a-Si3N4 with coverages of 4.3 nm⁻² for F and 4.3 nm⁻² for NH, etch step (*N)3SiF + HF(g) + H2O(g) → (*N)2SiF2 + *NH + H2O(g) (HF breaking the Si-N back bond, with H2O as the proton's relay), reacting Si: initial d(Si-F) = 1.58 Å, d(Si-N) = 1.73, 1.77, 1.80 Å, 1.77 Å bond broken, 1.16 nm² supercell by r²SCAN+rVV10 (remark: one patch of a glass that a learned potential made; one site of one small amorphous model; the surface is metastable, as it has a lower form) => net charge on the reacting Si atom at the transition state from Hirshfeld population analysis 0.52 e, net charge on the reacting F atom at the transition state from Hirshfeld population analysis -0.20 e, net charge on the reacting O atom at the transition state from Hirshfeld population analysis -0.18 e
amorphous Si2N2O with 1.7 NH2, 3.4 OH and 3.4 NH per nm², etch step (*NH)2(*O)SiF + HF(g) + H2O(g) → (*NH)(*O)SiF2 + *NH2 + H2O(g) (HF breaking the Si-N back bond, with H2O as the proton's relay), at the Si that starts bonded to F at 1.59, O at 1.64, N at 1.69 and N at 1.71 Å, whose 1.71 Å bond breaks, 1.18 nm² cell by r²SCAN+rVV10 (remark: one patch of a glass that a learned potential made; one site of one small amorphous model; the surface is metastable, as it has a lower form) => net charge on the reacting Si atom at the transition state from Hirshfeld population analysis 0.51 e, net charge on the reacting F atom at the transition state from Hirshfeld population analysis -0.22 e, net charge on the reacting O atom at the transition state from Hirshfeld population analysis -0.13 e